With r2SCAN, of the electrons alone, at long wavelengths, we obtain for xenotime-type O4PSc an optical refractive index of 1.883 and a birefringence of 0.128. Calculations on Cu2LuS4Y (P3m1) with r2SCAN, of the electrons alone, at long wavelengths yield an optical refractive index of 2.771 and a birefringence of 0.020. With r2SCAN, of the electrons alone, at long wavelengths, we obtain for Ba7C3F8N6 (C2/m) an optical refractive index of 1.710 and a birefringence of 0.180. Calculations on YPTe (Pnma) with r2SCAN, of the electrons alone, at long wavelengths yield an optical refractive index of 3.839 and a birefringence of 0.294. With r2SCAN, of the electrons alone, at long wavelengths, we obtain for BrClSr (P4/nmm) an optical refractive index of 1.794 and a birefringence of 0.010. Calculations on KO9TaW2 (Cm) with r2SCAN, of the electrons alone, at long wavelengths yield an optical refractive index of 2.266 and a birefringence of 0.181. Calculations on Ca13Mg8O42Te7 (R3) with r2SCAN, of the electrons alone, at long wavelengths yield an optical refractive index of 1.852 and a birefringence of 0.022. With r2SCAN, of the electrons alone, at long wavelengths, we obtain for Cu2Pb2Te3 (Pnma) an optical refractive index of 4.211 and a birefringence of 0.460. With r2SCAN, of the electrons alone, at long wavelengths, we obtain for LiCa2AsO (Ima2) an optical refractive index of 2.571 and a birefringence of 0.090. Calculations on CaMgN4Zr2 (R-3m) with PBEsol, of the electrons alone, at long wavelengths yield an optical refractive index of 3.106 and a birefringence of 0.395. With r2SCAN, of the electrons alone, we obtain for BF4Li (I41/a) an optical refractive index of 1.334 and a birefringence of 0.014. Calculations on wulfenite (MoO4Pb) with r2SCAN, of the electrons alone, at long wavelengths yield an optical refractive index of 2.220 and a birefringence of 0.089. In the lab, it shows a refractive index of 2.386 (at 633 nm) and a size of the birefringence of 0.121 (wulfenite, at 589 nm, uniaxial negative).